First-principles data

* MoRu3 (space group P63/mmc), V substituting for Mo, 16.7% V: r2SCAN density of states within about 0.4 eV of the Fermi level 1.004 states/eV per atom